Simulation summary

| compound | symmetry | system | method | remark | volume [Å³/atom] |
|---|---|---|---|---|---|
| UNa₂F₈ | I4/mmm, no. 139 | - | r²SCAN+D3(BJ)+SOC | - | 14.0 |
| C₈H₇ClO₂Ru | P1̄, no. 2 | under biaxial strain of +2% in the (001) plane | rVV10 | doubtful: the cell isn't fully relaxed | 11.8 |
| In2AsAl2P5 | I-4m2 | - | MACE-MPA-0 (machine-learned potential) | doubtful: it relaxed to a cell whose proportions differ from the given one's by over 8% | 23.6 |
| Au₂CeP₂ | I4/mmm, no. 139 | - | TM | - | 18.2 |